DFT results

## B$_{4}$Rh$_{5}$ (P6$_{3}$/mmc)
r2SCAN results
theoretical density: 9.57 g cm⁻³
energy above the convex hull of competing phases: -5 meV per atom
E$_{coh}$: 6.19 eV per atom
total DOS at the Fermi energy: 0.43 per eV per atom
experimental value: density = 9.6 g/cm³ (hexagonal, theoretical density from lattice)